Computed values

We ran r2SCAN+rVV10 on the (0001) surface of GeAs2Te4 (R-3m) and found that its surface energy is 0.2 J/m^2.
We ran r2SCAN+rVV10 on Cs4ZnBeSn2Te8 (P42/nnm) and found that its phononic thermal conductivity κph parallel to the crystallographic a axis at 300 K from the BTE at the r2SCAN level is 0.70 W/m·K, its lattice thermal cond. κ_latt ∥ b (T = 300 K, r2SCAN, Boltzmann eq.) is 0.70 W/m·K, its lattice thermal conductivity κL in the c direction at 300 K from the phonon BTE with the r2SCAN functional is 1.61 W/m·K, its phonon mean free path at which the normalized cumulative κL reaches 0.5 (BTE with r2SCAN, T = 300 K) is 17.3 nm, its Tr(κL)/3 of the isotopically pure material at 300 K (BTE, r2SCAN functional) is 1.02 W/m·K and its proportion of heat-carrying phonon scattering due to four-phonon interactions in an r2SCAN BTE calculation at 300 K is 10.4 %.
When Ba2Mg(BO3)2 (R-3m) is calculated with r2SCAN0, of the electrons alone, at long wavelengths, the birefringence magnitude is 0.100 and the refr. index is 1.754.
We ran DFT-r2SCAN on SrYNiH5 (P21/m) and found that its E_f is -0.6 eV atom⁻¹.
We ran HSE06+D3 on Cd2AsI (Pmma) and found that its atomic volume is 31 Å^3/atom.
We ran DFT-r2SCAN on HfW2O8 (P213) and found that its atomic volume is 18 Å^3/atom.
We ran DFT-HSE06 on Ag2VO2(AsO4) (P-1) and found that its calculated Eg is 2.9 eV.
When ZnGe5As2 (P-4m2) (temperature: 300) is calculated with Boltzmann equation in r2SCAN (remark: without scattering by electrons), the κl,avg at T = 300 K (r²SCAN) is 25.1 W/m·K, the lattice thermal conductivity along the least conductive direction at 300 K (BTE, r2SCAN) is 17.93 W/m·K and the κL,max/κL,min at 300 K (r2SCAN, BTE) is 1.60.
We ran DFT-r2SCAN on LiZn2InTe4 (Cmcm) and found that its magnetization M is 0.0 μB/atom.
When Mn3ScO6 (Ibca) is calculated with DFT-HSE06, the calculated Eg is 2.6 eV.
When TaOI3 (P21/m) is calculated with r2SCAN+rVV10, the volumetric mass density is 5.60 g/cc, the decomposition energy ΔEd (compound minus competing phases) is 51 meV per atom and the E_coh per atom is 4.32 eV atom⁻¹.
We ran perturbation theory (r2SCAN) on Sn3Te2Se (Pnma) and found that its high-frequency dielectric constant used as input to AMSET is 18.4.
We ran r2SCAN+rVV10 on the (013) surface of CdSnAsP (I212121) and found that its surface energy is 0.8 J/m^2.
When Rb2Si2O5 (P-43m) is calculated with DFT-r2SCAN, the shear modulus is 12 GPa and the Young modulus is 32 GPa. Measurements on Rb2Si2O5 (amorphous) find a shear modulus of 13.9 GPa.
We ran rev-vdW-DF2 on PbSe (R-3m) and found that its volumetric mass density is 7.48 g/cc, its decomposition energy ΔEd (compound minus competing phases) is 227 meV per atom and its Fermi-level density of states is 0.01 per eV per atom. Experimentally, PbSe (clausthalite, Fm-3m) has a density of 8.08 g/cm³ (given as specific gravity, natural mineral).
When layered LiNbO2 is calculated with r2SCAN with independent particles and HSE06's gap, at 589 nm, the double refraction at 589 nm (if that is longer than the direct-gap wavelength) is 1.356 and the n at 589 nm (for ħω < direct Eg) is 3.13.
We ran DFT-r2SCAN on LaAlN2 (I-42d) and found that its volumetric mass density is 5.71 g/cc, its decomposition energy ΔEd (compound minus competing phases) is 170 meV per atom and its E_coh per atom is 5.70 eV atom⁻¹.
We ran DFT-r2SCAN on Y8ZnHf7N16 (R-3m) and found that its shear modulus is 149 GPa and its Young modulus is 363 GPa.
We ran DFT-r2SCAN on LaBiTc2O10 (P1) and found that its bulk elastic modulus is 22 GPa.
We ran r2SCAN+rVV10, for the best-conducting or the mean polarisation on NaSn2N2 (R-3m) and found that its interband onset energy (interband ε₂ = 1, best-conducting or average polarisation) is 1.94 eV and its lowest plasmon excitation energy (polarization-averaged or polarized along the best-conducting direction) is 1.28 eV.
We ran DFT-PBEsol on Li3MgHf8Zr4N16 (I4/mmm) (wavelength: 633, thickness: 10) and found that its minimum plasma energy over polarizations is 5.26 eV, its second-largest principal plasma energy ħω_p as a fraction of the largest is 1, its photon-energy span of the optically clear window above the lowest-lying plasmon mode is 0.30 eV, its reflectance at 633 nm is 5 %, its localised surface plasmon Q factor (−ε1/ε2) for 633 nm light is 0.00 and its CIE L* is 43.
We ran DFT-r2SCAN on LiBe2AlS4 (I-42m) and found that its E_f is -1.3 eV atom⁻¹.
When MnP-type WP is calculated with Ziman's formula (on r2SCAN's electron-phonon coupling, with PBEsol's spin-orbit correction), the phonon-limited TCR at 300 K (r2SCAN, including any SOC correction) is 0.376 % per K.
We ran DFT-HSE06 on MgAs2Cl2 (P-3m1) and found that its Nv*K* for holes (HSE06) is 3.4, its hole mass mh along the lowest-mass direction with the HSE06 hybrid functional is 0.24 m₀, its mh* in the heaviest direction (HSE06) is 16.99 m₀, its minimum vertical separation between the two highest valence bands near the VBM (HSE06) is 0.08 eV, its assured p-type complexity factor at the HSE06 level is 3.4 and its assured HSE06 hole DOS effective mass is 0.80 m₀.